When Ba3Sc2Si3Te12 in Ia-3d is calculated with r²SCAN+rVV10, the mean atomic volume is 34.5 Å³ per atom. We ran G0W0 from r²SCAN (with r²SCAN's spin-orbit coupling added) on ilmenite-type LiAsO3 and found that its theoretical spin-orbit-corrected G0W0 minimum direct gap is 7.37 eV and its theoretical offset of the smallest direct gap above the band gap in G0W0 with SOC is 0.28 eV. When Mg3Pt3Ge4 in Im-3m is calculated with r2SCAN, the mean atomic volume is 17.9 Å³ per atom. When Cs3AgZnGaSb3 in P-6 is calculated with HSE06+D3, the net magnetization is 0.00 μ_B/atom.